{"formula": "Zn interstitial in hydrogenated amorphous silicon carbonitride (a-SiCN:H, 21 at.% H)", "case": "charge state +2, EF at midgap, averaged over the lowest-energy site of each cell", "xc": "DD-PBE0 on r2SCAN geometries", "remark": "not checked against measurements; the glass is a bond-switching model; the guest binds to a flaw of the glass in some cells; the glass settled further in some cells", "insertion energy relative to an isolated Zn atom [eV]": 0.38}
{"formula": "Ni2Al3", "sg": "P-3m1", "case": "O trapped at a vacancy of Ni, O next to 4 Al, including the vacancy's formation, O taken from O2 gas, removed Ni referred to the pure element", "xc": "r²SCAN", "remark": "not checked against measurements", "solution energy without ZPE correction [eV]": -1.55, "dissolution energy including zero-point vibrational energy [eV]": -1.53}
{"formula": "an extra Sr atom in organosilicate glass (SiCOH) with one methyl group to each Si", "case": "charge +1, Fermi level at mid-gap, mean over cells' lowest sites", "xc": "r2SCAN+rVV10 on r2SCAN geometries", "remark": "not checked against measurements; the glass is a bond-switching model", "E_sol vs. bulk Sr [eV]": -0.30, "insertion energy relative to an isolated Sr atom [eV]": -2.27}
{"formula": "ditungsten carbide", "sg": "No. 162", "case": "H at a vacancy trap on the C sublattice, lowest-energy C site, H coordinated by 6 W, vacancy formation energy included, H referenced to H₂ gas and C to the pure element", "xc": "r2SCAN+rVV10 on rescaled r2SCAN geometries", "remark": "not checked against measurements", "solution energy without ZPE correction [eV]": 0.16, "energy of dissolution (r2SCAN ZPVE included) [eV]": 0.17}
{"formula": "dititanium nitride", "sg": "No. 136", "case": "Pt incorporated on the Ti sublattice", "xc": "optB86b-vdW on r2SCAN geometries", "remark": "not checked against measurements", "defect formation energy of dissolved Pt, chemical potentials fixed by bulk Pt and bulk Ti [eV]": 2.75}
{"formula": "amorphous phase of Si₃N₄", "case": "one H2 molecule, lowest-energy interstitial site of one cell, centre 2.47 Å from the nearest pristine host atom, shortest contact with the host H···Si 2.44 Å", "xc": "r2SCAN+rVV10", "remark": "not checked against measurements; a learned potential made the glass; for the intact gas, which may also react with the glass", "E(host + dissolved gas) − E(host) − E(free gas) [eV]": -0.01, "zero-point vibrational energy (ZPVE) correction to the solution energy [eV]": 0.12}
{"formula": "an extra Na atom in amorphous Ti42Si8N50", "case": "relaxed from the largest voids, mean over sites", "xc": "r²SCAN", "remark": "not checked against measurements; a learned potential made the glass", "E_sol vs. bulk Na [eV]": -0.28}
{"formula": "Ba atom dissolved interstitially in amorphous InGaZnO₄", "case": "charge state +2, EF at midgap, averaged over the lowest-energy site of each cell", "xc": "HSE06 on r2SCAN geometries", "remark": "not checked against measurements; a learned potential made the glass", "insertion energy relative to an isolated Ba atom [eV]": -7.55}
{"formula": "titanium disilicide", "sg": "No. 70", "case": "Hf incorporated on the Ti sublattice", "xc": "r²SCAN", "remark": "not checked against measurements", "defect formation energy of dissolved Hf, chemical potentials fixed by bulk Hf and bulk Ti [eV]": 0.37}
{"formula": "tantalum disilicide", "sg": "No. 180", "case": "Co incorporated on the Ta sublattice", "xc": "RPBE on r2SCAN geometries", "remark": "not checked against measurements", "defect formation energy of dissolved Co, chemical potentials fixed by bulk Co and bulk Ta [eV]": 1.87}
{"formula": "amorphous SiCN:H with a hydrogen content of 21 at.% (simulation cell Si₄₆N₃₂C₂₆H₂₈)", "case": "one HF molecule, lowest-energy interstitial site of one cell, centre 2.26 Å from the nearest pristine host atom, shortest contact with the host H···N 1.64 Å", "xc": "rev-vdW-DF2 on r2SCAN+rVV10 geometries", "remark": "not checked against measurements; the glass is a bond-switching model; for the intact gas, which may also react with the glass", "E(host + dissolved gas) − E(host) − E(free gas) [eV]": -0.66}
{"formula": "VN", "sg": "P-6m2", "case": "interstitial Al", "xc": "PBEsol on r2SCAN geometries", "remark": "not checked against measurements; a structure wasn't relaxed in its final electronic state", "impurity formation energy of Al with μ_Al = E_bulk(Al) [eV]": 8.66}